Calculations on Zr₂BS in R3̄m (spin-orbit: if heavy) with r2SCAN meta-GGA yield an ωln of 27.2 meV, an intrinsic London penetration depth from r²SCAN, with any correction for spin-orbit coupling of 47 nm, a ξ_clean (r²SCAN, incl. spin-orbit coupling correction, if any) of 3268 nm and an electron–phonon coupling constant times mean square phonon energy (r2SCAN, including any spin–orbit correction) of 511 meV².
With strained cells' stresses (r²SCAN), we obtain for Th3Sb4 in I-43d (temperature: 600, bands: hse06, carriers: holes, doping: 19) a longitudinal modulus used as AMSET input of 141 GPa.
With r2SCAN meta-GGA, we obtain for Pd₆Ba₄Sb₁₇ in I4̄3m a ΔHf of -0.35 eV atom⁻¹.
Calculations on Ga₈NiCo in P4/mmm with r2SCAN meta-GGA yield a bulk modulus B of 88 GPa.
With r2SCAN meta-GGA, we obtain for dolomite CaMgC₂O₆ a modulus of rigidity of 48 GPa and a modulus of elasticity in tension of 123 GPa. Experiment gives it a shear modulus of 45 GPa (dolomite, isotropic polycrystal average) and a Young's modulus of 116.6 GPa (dolomite).
With Meep, on r²SCAN, we obtain for Al₄LaCaSi₄ in P3̄m1 a wire-grid extinction ratio (ER) at λ = 365 nm of 45.8 dB and a wire-grid transmittance T at λ = 365 nm of 61 %.
Calculations on Zn₂CaN₂ (101̄1) in P3̄m1 with r2SCAN meta-GGA yield a surface energy per unit area of 1.17 J/m^2.
Calculations on TiHfB₄ in P6/mmm with r2SCAN meta-GGA yield an atomic volume of 9.2 Å3/atom.
Calculations on WAl₂N₄ in R3̄ with HSE06 hybrid DFT yield a theoretical direct band gap of 3.91 eV.
With PBEsol+U, we obtain for manganocolumbite (Nb₂MnO₆) a high-frequency dielectric constant of 5.62, a frequency of the lowest-lying optic mode at the zone centre of 66 cm-1, a highest optical phonon frequency for q → 0 including the nonanalytic term of 857 cm-1, a birefringence in the static limit of 1.35 and a lowest polar phonon frequency of 125 cm-1.
Calculations on CuZrHf (101) in P4/nmm with r2SCAN meta-GGA yield a surface energy per unit area of 2.11 J/m^2.
Calculations on Ba2Gd2Cu2Ti2O11 in Pmc21 with r²SCAN+U yield a theoretical direct band gap of 1.77 eV.
With r²SCAN+U+rVV10, we obtain for KCoO2 in I-42d a volumetric mass density of 3.73 g/cm^3 and a formation energy ΔEcp relative to the most competing phases of 23 meV per atom. As measured, KCoO2 (tetragonal, P4/nmm) has a density of 3.65 g/cm³ (powder, directly measured, not X-ray density).
With r²SCAN+rVV10, we obtain for Rb2BrCl5 in R-3m an atomic volume of 28.5 Å3/atom.
Calculations on BeCaSiO₄ in Cc with r2SCAN meta-GGA yield a volumetric mass density of 3.05 g/cm^3, a formation energy ΔEcp relative to the most competing phases of 19 meV per atom and an energy of cohesion of 6.31 eV atom⁻¹.
Calculations on TaLuLiN₃ in C2 with r²SCAN with the gap of HSE06, with independent particles yield a 193 nm k value of the film of 0.85 and a film n at 193 nm of 2.35.